- monoclinic hafnium(IV) oxide, Hf vacancy (V(Hf)), charge +1, spin 1/2, about C1 symmetry, nucleus: Hf with 7 O at 2.02 to 2.24 Å, 4.22 Å from the atom with the most spin: DD-PBE0 on HSE06 geometries (remark: a lower, rearranged state exists; the state is in doubt) spin density integrated over the atom's Voronoi cell 0.009 electrons
- diamond cubic elemental silicon, Au–F defect pair (Au(Si)–Fᵢ), charge -1, spin 1/2, about Cs symmetry, nucleus: Si with 3 Si at 2.32 to 2.36 Å and 1 Au at 2.43 Å, with the most spin: DD-PBE0 on HSE06 geometries (remark: sensitive to the k-mesh) spin density integrated over the atom's Voronoi cell 0.233 electrons
- α-quartz silicon(IV) oxide (space group P3₂21), B–Cu defect pair (B(Si)–Cuᵢ), charge +1, spin 1/2, about C1 symmetry, nucleus: Si with 4 O at 1.60 to 1.66 Å, 3.4 Å from the atom with the most spin: HSE06 hybrid DFT spin density integrated over the atom's Voronoi cell 0.003 electrons, local s-channel spin population (PAW-sphere projection) 0.001 electrons, atomic p spin population ρp (PAW sphere) 0.001 electrons, atomic d spin population ρd (PAW sphere) 0.001 electrons
- 4H-carborundum (space group P6₃mc), As–C defect pair (As(Si)–Cᵢ), 4H polytype, charge 0, spin 1/2, on the hexagonal site of Si, about Cs symmetry, nucleus: C with 4 Si at 1.85 to 1.91 Å, 2.64 Å from the atom with the most spin, mean of 2 alike: r2SCAN on HSE06 geometries spin density integrated over the atom's Voronoi cell 0.027 electrons